DFT results

crystal & symmetry & functional & result \\
\hline
InSb3Se6 & P21/m & the study of doping limits (r2SCAN+rVV10, against HSE06's band edges) & n-type doping limit below the CBM 0.24 eV; p-type Fermi-level pinning energy above the valence-band maximum -0.55 eV; higher of the two doping limits, each measured into the gap from its band edge 0.24 eV \\
ordered In$_{1.5}$Ga$_{0.5}$O$_3$ & R$\bar{3}$ & the study of doping limits (r2SCAN, against HSE06's band edges) & n-type doping limit below the CBM -1.77 eV; p-type Fermi-level pinning energy above the valence-band maximum 1.10 eV \\
Ag$_3$AsS$_4$ & Pmn2$_1$ & the study of doping limits (r2SCAN, against HSE06's band edges) & n-type doping limit below the CBM 0.38 eV \\
β-AgVO$_3$ & Cm & the study of doping limits (r2SCAN, against HSE06's band edges) & n-type doping limit below the CBM 0.79 eV \\
BiO$_2$ & C2/c & the study of doping limits (r2SCAN, against HSE06's band edges) & n-type doping limit below the CBM -0.17 eV; p-type Fermi-level pinning energy above the valence-band maximum 0.84 eV \\
Cu4SiP8 & I41/a & the study of doping limits (r2SCAN, against HSE06's band edges) & n-type doping limit below the CBM 0.44 eV; p-type Fermi-level pinning energy above the valence-band maximum 0.20 eV; doping limit (lesser of n-type and p-type) 0.20 eV \\
Sb2Se3 & P21/c & the study of doping limits (r2SCAN+rVV10, against HSE06's band edges) & n-type doping limit below the CBM 0.11 eV; p-type Fermi-level pinning energy above the valence-band maximum 0.26 eV \\
Cu$_2$HgSiSeS$_3$ & Cm & the study of doping limits (r2SCAN, against HSE06's band edges) & n-type doping limit below the CBM 0.63 eV; p-type Fermi-level pinning energy above the valence-band maximum 0.06 eV; higher of the two doping limits, each measured into the gap from its band edge 0.63 eV \\
Sr$_3$(AsO$_4$)$_2$ & R$\bar{3}$m & the study of doping limits (r2SCAN, against HSE06's band edges) & n-type doping limit below the CBM 1.47 eV; p-type Fermi-level pinning energy above the valence-band maximum 1.58 eV \\
ordered ZnSiAs$_{0.5}$P$_{1.5}$ & C2 & the study of doping limits (r2SCAN, against HSE06's band edges) & n-type doping limit below the CBM 0.13 eV; p-type Fermi-level pinning energy above the valence-band maximum -0.09 eV \\
CuP$_2$ & P2$_1$/c & the study of doping limits (r2SCAN, against HSE06's band edges) & n-type doping limit below the CBM 0.167 eV; p-type Fermi-level pinning energy above the valence-band maximum -0.81 eV \\
InGaSnO5 & P2/m & the study of doping limits (r2SCAN+rVV10, against HSE06's band edges) & n-type doping limit below the CBM -0.18 eV; p-type Fermi-level pinning energy above the valence-band maximum 2.35 eV; doping limit (lesser of n-type and p-type) -0.18 eV \\
BaTm$_2$O$_4$ & Cmcm & the study of doping limits (r2SCAN, against HSE06's band edges) & n-type doping limit below the CBM -0.40 eV; p-type Fermi-level pinning energy above the valence-band maximum 0.65 eV \\
AgCuInGaTe$_4$ & I$\bar{4}$ & the study of doping limits (r2SCAN+rVV10, against HSE06's band edges) & n-type doping limit below the CBM 0.52 eV; p-type Fermi-level pinning energy above the valence-band maximum -0.24 eV; doping limit (lesser of n-type and p-type) -0.24 eV \\
beta-SnS & - & the study of doping limits (r2SCAN+rVV10, against HSE06's band edges) & n-type doping limit below the CBM -0.01 eV; p-type Fermi-level pinning energy above the valence-band maximum -0.59 eV \\
In2O2(TeO3) & P21/c & the study of doping limits (r2SCAN, against HSE06's band edges) & n-type doping limit below the CBM 0.42 eV; p-type Fermi-level pinning energy above the valence-band maximum 2.04 eV \\